Formula; Symmetry; Theory; Average volume per atom [A^3/atom]
Ga2InAlSb4; Cm; MACE-MPA-0 (machine-learned potential); 31
Cd3Te2Se; Cm; PBE+D3(BJ); 33
Si5C; Imm2; PET-OMat-S (machine-learned potential); 16
CrWSi4; C2/m; PBEsol; 13